Calculated properties

bare (110) surface of rutile GeO2, etch step NF3(g) → F (on 1 Ge) + NF2 (on 1 O) (NF3 breaking its N-F bond), simulation cell of 1.07 nm² by r2SCAN+rVV10 (remark: sensitive to the slab's thickness) => fluorine–nitrogen separation in the transition state for the bond that breaks 1.93 Å